r2SCAN predicts that a Ga atom (bonded to 5 O at 1.82 to 2.25 Å) in amorphous Ga-Zn-O with Ga:Zn = 5:1 (defect-free, quenched sample 8) (remark: such values missed their lab check; a learned potential made the glass) has a ⁷¹Ga quadrupole coupling C_Q (eQV_zz/h) of -24.9 MHz and an EFG asymmetry parameter η of 0.53.
r2SCAN gives a Ga atom (bonded to 4 O; 3.84 Å from the defect) at an O vacancy (charge 0; the missing O was bonded to 3 Ga; nearest metals Ga at 1.5 Å, Ga at 1.5 Å, Ga at 3.4 Å, Ga at 3.7 Å and Ga at 3.7 Å) in amorphous In-Ga oxide (In:Ga = 1:5) (remark: such values missed their lab check; a learned potential made the glass; includes a lasting rearrangement of the glass) a ⁷¹Ga quadrupole coupling C_Q (eQV_zz/h) of 21.0 MHz and an EFG asymmetry parameter η of 0.29.
HSE06 on r2SCAN geometries predicts that a Ga atom (bonded to 4 O; 3.64 Å from the defect) at interstitial H (charge -1; as H on metal; nearest metals Ga at 1.6 Å, Ga at 1.8 Å, Ga at 2.8 Å, Ga at 2.8 Å and Ga at 3.0 Å) in amorphous Ga₂O₃ (remark: such values missed their lab check; a learned potential made the glass; usually not the lowest form at this charge; includes a lasting rearrangement of the glass) has a ⁷¹Ga quadrupole coupling C_Q (eQV_zz/h) of 19.7 MHz.